formula; case; theory; remark; spin moment of the ferromagnetic slab after coating minus that before [μB per molecule]
Ni(111) (clean surface); ordered monolayer of the phosphonic acid C11H25O4P (R-PO(OH)2 → RPO3H* + ½ H2, R = 11-hydroxyundecyl), areal density 4.81 nm⁻², 1-molecule supercell; r2SCAN+rVV10 on rev-vdW-DF2 geometries; "not checked against measurements; uncertain by about 0.2 μB"; 0.1